Compound & Space group & Case & measured & Theory & Remark & Result \\
\hline
V5As3 & C2/c & Ge substituting for As (next to 2 As and 8 V), 1 in 12 & - & HSE12s & doubtful: the average over energy may be far from the value at the Fermi level itself, and can even change the other way & density of states within about 0.4 eV of the Fermi level 0.399 states/eV per atom \\
BaZn₅ & Cmcm & La on the Ba site (La_Ba), 1/4 substitution & - & BEEF-vdW & - & density of states within about 0.4 eV of the Fermi level 0.421 states/eV per atom \\
VMnGaC & P-3m1 & Ti substituting for Mn, 1 in 8 & - & GGA-PBEsol & - & density of states within about 0.4 eV of the Fermi level 0.621 states/eV per atom; spin polarisation near the Fermi level 3.09 %; net spin moment of the cell 13.96 μB; largest spin moment on one atom 1.930 μB \\
Hf2NbPd9 & P4/mmm & Zr substituting for Hf, 1 in 4 & - & OFR2 & - & density of states within about 0.4 eV of the Fermi level 0.792 states/eV per atom \\
MoP₂ & Cmc2₁ & Gd on the Mo site (Gd_Mo), 1/12 substitution & - & GGA-PBEsol & - & density of states within about 0.4 eV of the Fermi level 0.251 states/eV per atom; spin polarisation near the Fermi level -1.98 %; net spin moment of the cell 7.082 μB; largest spin moment on one atom 6.852 μB \\
CaPdAl₆ & P4/mmm & In on the Pd site (In_Pd), 1/4 substitution & - & GGA-PBEsol & - & density of states within about 0.4 eV of the Fermi level 0.268 states/eV per atom \\
Mg2Ni3Si & R-3m & neutral Mg-on-Ni antisite, 24-atom cell & - & r²SCAN & - & density of states within about 0.4 eV of the Fermi level 0.401 states/eV per atom \\
NiBi₂O₆ & Pnnm & neutral vacant O site (Vac_O) (site 2 of 2), 36-atom simulation cell & - & GGA-PBEsol & - & density of states within about 0.4 eV of the Fermi level 0.281 states/eV per atom; spin polarisation near the Fermi level -0.41 %; net spin moment of the cell 0.155 μB; largest spin moment on one atom 0.139 μB \\
3R-TaSe₂ & - & In on the Ta site (In_Ta), doped with 8.33% indium & - & HSE06+D3(BJ) & doubtful: the cells may differ in a second way, such as a distortion that only some of them made, so their differences needn't come from the stated change & density of states within about 0.4 eV of the Fermi level 0.291 states/eV per atom \\
Ba₃LaTa₂O₉ & P-3m1 & Ti on the Ta site (Ti_Ta), 1/6 substitution & - & GGA-PBEsol & - & density of states within about 0.4 eV of the Fermi level 0.205 states/eV per atom \\
SrCr₂As₂ & I4/mmm & neutral vacant Cr site (Vac_Cr), 25-atom simulation cell & - & OFR2 & not the ground state & density of states within about 0.4 eV of the Fermi level 0.632 states/eV per atom; spin polarisation near the Fermi level 0.30 %; net spin moment of the cell 21.23 μB; largest spin moment on one atom 2.621 μB \\
Nb₂Cu₃Al & P6₃/mmc & - & - & r2SCAN+D3(BJ) & - & density of states within about 0.4 eV of the Fermi level 0.783 states/eV per atom; spin polarisation near the Fermi level -41.56 %; largest spin moment on one atom 0.618 μB \\
B2 PdCu & Pm-3m & Au on the Pd site (Au_Pd), 1/16 substitution & - & GGA-PBEsol & doubtful & density of states within about 0.4 eV of the Fermi level 0.890 states/eV per atom \\
LaVO3 & R-3c & - & LaVO3 (distorted perovskite): ordered moment 1.3 μB (for V, 4.2 K, neutron diffraction) & GGA-PBEsol & not the ground state & density of states within about 0.4 eV of the Fermi level 0.496 states/eV per atom; spin polarisation near the Fermi level 81.85 %; largest spin moment on one atom 1.484 μB \\
hexagonal VB₂ & - & Te on the B site (Te_B), doped with 2.08% tellurium & - & r2SCAN+rVV10 & - & density of states within about 0.4 eV of the Fermi level 0.427 states/eV per atom \\
B11 TiAg & P4/nmm & Cd substituting for Ti, 1 in 16 & - & vdW-DF2 & - & density of states within about 0.4 eV of the Fermi level 0.658 states/eV per atom \\
UPtAl & P-62m & Sn on the Al site (Sn_Al), 1/9 substitution & - & r²SCAN & - & density of states within about 0.4 eV of the Fermi level 0.962 states/eV per atom; spin polarisation near the Fermi level 52.68 %; net spin moment of the cell 21.56 μB; largest spin moment on one atom 2.304 μB \\
In3Ga3N4As2 & Cm & neutral In vacancy (next to 1 As and 3 N), 36-atom cell & - & HSE12s & - & density of states within about 0.4 eV of the Fermi level 0.061 states/eV per atom \\
In₂GeSTe₂ & I4mm & As on the S site (As_S), 1/5 substitution & - & GGA-PBEsol & - & density of states within about 0.4 eV of the Fermi level 0.378 states/eV per atom \\
Ca4GaSb & P4/mmm & neutral Ca vacancy, 24-atom cell & - & DFT-LDA & - & density of states within about 0.4 eV of the Fermi level 0.591 states/eV per atom \\
Co₃Si & P6₃/mmc & Ru on the Si site (Ru_Si), 1/6 substitution & - & HSE & - & density of states within about 0.4 eV of the Fermi level 0.553 states/eV per atom \\
Nb2Cr3Si & R-3m & - & - & r²SCAN & - & density of states within about 0.4 eV of the Fermi level 0.581 states/eV per atom \\
Rh₄NiSi₂ & R-3m & neutral antisite Si on the Ni sublattice (Si_Ni), 28-atom simulation cell & - & GGA-PBEsol & - & density of states within about 0.4 eV of the Fermi level 0.618 states/eV per atom \\
TaMoRu₃Pt₃ & P-6m2 & Fe on the Ru site (Fe_Ru), 1/9 substitution & - & r²SCAN & - & density of states within about 0.4 eV of the Fermi level 0.627 states/eV per atom; spin polarisation near the Fermi level -8.10 %; net spin moment of the cell 2.174 μB; largest spin moment on one atom 2.816 μB \\
Ag₁₁CuSn₃Sb & Pmm2 & - & - & BEEF-vdW & - & density of states within about 0.4 eV of the Fermi level 0.266 states/eV per atom \\
Ag₃Al₅ & P3m1 & Zn on the Ag site (Zn_Ag) (site 2 of 6), doped with 5.56% zinc & - & GGA-PBEsol & - & density of states within about 0.4 eV of the Fermi level 0.356 states/eV per atom \\
Nb₄N₅ & I4/m & - & - & GGA-PBEsol & - & density of states within about 0.4 eV of the Fermi level 0.238 states/eV per atom \\
ScPt3Al2 & P63/mmc & neutral Pt-on-Sc antisite, 48-atom cell & - & DFT-LDA & - & density of states within about 0.4 eV of the Fermi level 0.325 states/eV per atom \\
Ag5Pb2O6 & P-31m & - & - & optB88-vdW & - & density of states within about 0.4 eV of the Fermi level 0.110 states/eV per atom \\
Sr2Ag & C2/m & Ba substituting for Sr (3-fold site), 1 in 24 & - & r²SCAN & - & density of states within about 0.4 eV of the Fermi level 0.819 states/eV per atom \\
Y2Pt5Cu5 & Pmmm & - & - & optB88-vdW & - & density of states within about 0.4 eV of the Fermi level 0.386 states/eV per atom \\
Sc3NiAl5 & P31m & neutral Ar interstitial, 27-atom cell & - & AM05 & - & density of states within about 0.4 eV of the Fermi level 0.413 states/eV per atom \\